Computed values

- CoAl3 [P42/mnm]: EAM (force field) wavenumber of the lowest-lying optical phonon at the Brillouin zone centre (negative if imaginary) 118.2 cm-1
- Zr6PdSe2 [P-62m]: PBEsol wavenumber of the lowest-lying optical phonon at the Brillouin zone centre (negative if imaginary) 91.45 cm-1
- orthorhombic Mn2ZrWO8 [Cmmm]: SevenNet-0 (machine-learned potential) (remark: not the ground state) wavenumber of the lowest-lying optical phonon at the Brillouin zone centre (negative if imaginary) 68.21 cm-1
- rhombohedral YGaSe2 [R-3m]: PBEsol wavenumber of the lowest-lying optical phonon at the Brillouin zone centre (negative if imaginary) 71.89 cm-1
- tetragonal Hf2ZrNbN4 [I-4m2]: PBEsol wavenumber of the lowest-lying optical phonon at the Brillouin zone centre (negative if imaginary) 128.7 cm-1
- orthorhombic TaCuGe [Pnma]: PET-OMAD-S (machine-learned potential) wavenumber of the lowest-lying optical phonon at the Brillouin zone centre (negative if imaginary) 59.61 cm-1
- tetragonal Ru2CoAl3 [P4/mmm]: SevenNet-l3i5 (machine-learned potential) wavenumber of the lowest-lying optical phonon at the Brillouin zone centre (negative if imaginary) 102.8 cm-1
- HfTaNiSi2 [C2/m]: PBEsol wavenumber of the lowest-lying optical phonon at the Brillouin zone centre (negative if imaginary) 91.91 cm-1
- tetragonal Hf2Pt2AlSb [I-42d]: PBEsol wavenumber of the lowest-lying optical phonon at the Brillouin zone centre (negative if imaginary) 94.14 cm-1
- tetragonal BeTl2SiTe4 [I-42m]: PBEsol wavenumber of the lowest-lying optical phonon at the Brillouin zone centre (negative if imaginary) 22.17 cm-1
- orthorhombic Fe6CoPd5 [Immm]: PBEsol wavenumber of the lowest-lying optical phonon at the Brillouin zone centre (negative if imaginary) 93.35 cm-1
- monoclinic RbO2F2 [C2/m]: PBEsol wavenumber of the lowest-lying optical phonon at the Brillouin zone centre (negative if imaginary) -36.55 cm-1
- tetragonal Ta4Nb5 [I4/mmm]: MACE-MPA-0 (machine-learned potential) wavenumber of the lowest-lying optical phonon at the Brillouin zone centre (negative if imaginary) 81.69 cm-1
- hexagonal Ti3Ni3GeSi2 [P-62m]: PBEsol wavenumber of the lowest-lying optical phonon at the Brillouin zone centre (negative if imaginary) 126.3 cm-1
- hexagonal Sc2InN [P6_3/mmc]: PBEsol wavenumber of the lowest-lying optical phonon at the Brillouin zone centre (negative if imaginary) 62.73 cm-1
- tetragonal Ti3Fe2Pd [P4/mmm]: MACE-MPA-0 (machine-learned potential) wavenumber of the lowest-lying optical phonon at the Brillouin zone centre (negative if imaginary) 76.48 cm-1
- rhombohedral ZrSn2Se6 [R-3]: rVV10 (remark: doubtful: it relaxed to a cell whose proportions differ from the given one's by over 8%) wavenumber of the lowest-lying optical phonon at the Brillouin zone centre (negative if imaginary) -26.34 cm-1
- VCrMnSi [F-43m]: PBEsol wavenumber of the lowest-lying optical phonon at the Brillouin zone centre (negative if imaginary) 253.4 cm-1
- Cs2CuAuCl2Br4 [I4/mmm]: PET-MAD-S 1.6+D3(BJ) (machine-learned potential) wavenumber of the lowest-lying optical phonon at the Brillouin zone centre (negative if imaginary) 22.40 cm-1
- InGaBi2 [I-42d]: PET-MAD-S 1.6 (machine-learned potential) wavenumber of the lowest-lying optical phonon at the Brillouin zone centre (negative if imaginary) 35.44 cm-1
- orthorhombic Fe11Si [Cmmm]: PBEsol wavenumber of the lowest-lying optical phonon at the Brillouin zone centre (negative if imaginary) 142.4 cm-1
- MgYAuAg [F-43m]: SevenNet-0 (machine-learned potential) wavenumber of the lowest-lying optical phonon at the Brillouin zone centre (negative if imaginary) 62.56 cm-1
- tetragonal TaWAu [P4/nmm]: EAM (force field) (remark: doubtful: it relaxed to a cell whose proportions differ from the given one's by over 8%) wavenumber of the lowest-lying optical phonon at the Brillouin zone centre (negative if imaginary) 66.31 cm-1
- orthorhombic TiIr5 [Cmmm]: PET-OMAD-S (machine-learned potential) wavenumber of the lowest-lying optical phonon at the Brillouin zone centre (negative if imaginary) 107.5 cm-1
- tetragonal MgZrSb [P4/nmm]: SevenNet-0 (machine-learned potential) wavenumber of the lowest-lying optical phonon at the Brillouin zone centre (negative if imaginary) 74.73 cm-1
- tetragonal Cs5AgBr4 [I4/mmm]: PBEsol wavenumber of the lowest-lying optical phonon at the Brillouin zone centre (negative if imaginary) 13.81 cm-1, mean high-frequency relative permittivity 3.192, directionally averaged long-wavelength refractive index 1.787
- orthorhombic CsCuSe [Cmcm]: PET-MAD-S 1.6 (machine-learned potential) wavenumber of the lowest-lying optical phonon at the Brillouin zone centre (negative if imaginary) 23.75 cm-1
- rhombohedral Ru2Ir2CuAl3 [R-3m]: PET-OMAD-S (machine-learned potential) wavenumber of the lowest-lying optical phonon at the Brillouin zone centre (negative if imaginary) 112.1 cm-1
- tetragonal NbPd [P4/mmm]: PET-MAD-S 1.6 (machine-learned potential) wavenumber of the lowest-lying optical phonon at the Brillouin zone centre (negative if imaginary) 149.5 cm-1
- tetragonal K2NaNbSe4 [I-42m]: PET-MAD-S 1.6 (machine-learned potential) wavenumber of the lowest-lying optical phonon at the Brillouin zone centre (negative if imaginary) 58.90 cm-1
- tetragonal TlCuS [P4/nmm]: rVV10 wavenumber of the lowest-lying optical phonon at the Brillouin zone centre (negative if imaginary) 30.97 cm-1
- tetragonal MnRu5Ga4 [P4/mmm]: PBEsol wavenumber of the lowest-lying optical phonon at the Brillouin zone centre (negative if imaginary) 74.42 cm-1